Calculated properties

According to r²SCAN+rVV10, Ti-substituted Pca2₁ Hf0.5Zr0.5O2, 6.25% of cation sites ((111)-oriented film at -3% biaxial strain, single Hf15Zr15Ti2O64 special quasirandom structure, lowest unconstrained polarization-switching path found for 32 formula units) has a V/N_cation at the transition state of 32.04 Å3 and a calculated electronic band gap (at the transition state) of 3.53 eV.

According to r²SCAN+rVV10, w-ZnO:Mg with Mg at 33.3% of cation sites (stress-free, one Zn32Mg16O48 SQS, homogeneous ferroelectric reversal along the path through the layered-hexagonal nonpolar reference) has a V/N_cation at the transition state of 22.54 Å3, a c/a at the transition state of 1.334 and a calculated electronic band gap (at the transition state) of 2.11 eV.

At the r²SCAN+rVV10 level, Ce-substituted Pca2₁ Hf0.25Zr0.75O2, 3.12% of cation sites (unstressed, disorder represented by a single Zr24Hf7CeO64 quasirandom cell) shows a V per cation of 33.95 Å3 and an average polar anion displacement relative to the fluorite structure of 0.285 angstrom.

At the r²SCAN+rVV10 level, polar orthorhombic (Pca21) HfO2 with Si on 6.25% of the cation sites, with the dopants filling adjacent cation planes in turn, normal to the polar phase's b axis (stress-free, Hf30Si2O64 cell, uniform polarization reversal with oxygen crossing the cation planes, through Pbcm) shows a V/N_cation at the transition state of 32.34 Å3 and a calculated electronic band gap (at the transition state) of 4.60 eV.